Calculated properties

monoclinic MgCd2Te3 (No. 9), cobalt in an interstitial position (Co_i)
functional: r²SCAN+rVV10, against HSE06's band edges
donor ionization energy ΔED from the conduction band edge: 0.14 eV
depth of the defect's deepest level from the nearer band edge: 0.55 eV

monoclinic Sr7W4O19 (No. 12), vanadium-on-tungsten substitution
functional: r²SCAN, against HSE06's band edges
donor ionization energy ΔED from the conduction band edge: 2.73 eV
acceptor CTL w.r.t. VBM: 1.47 eV
depth of the defect's deepest level from the nearer band edge: 1.47 eV